Computed values

crystal; method; remark; result
one Sr atom on free-standing monolayer InSe with one Se vacancy in the upper face; RPBE on r2SCAN+rVV10 geometries; the same calculation in r2SCAN+rVV10 missed its lab check; "energy relative to the free atom (at the transition state for passing through) -0.99 eV; energy relative to an adatom on the pristine sheet (at the transition state for passing through) -0.08 eV"
one vanadium atom on free-standing monolayer 1H-WSe₂ with oxygen in place of one selenium of the upper face; r2SCAN+rVV10; "this method missed its lab check; the path crosses beside the opening"; "energy relative to the free atom (at the transition state for passing through) -0.12 eV; energy relative to bulk V (at the transition state for passing through) 4.79 eV; energy relative to an adatom on the pristine sheet (at the transition state for passing through) 1.42 eV"